DFT results

* Q³ α-cristobalite SiO<sub>2</sub>(101) surface (4.9 SiOH nm⁻²), band of the Si-O stretch of OH bonded to Si (mixed with the bend of OH bonded to Si; motion of the slab's own bonds; 6 modes per cell) at the reacting site before the step Mo(CO)6 → Mo(CO)5* + CO, 1.6 nm² per periodic cell: PBEsol average length of the stretching bonds 1.641 angstrom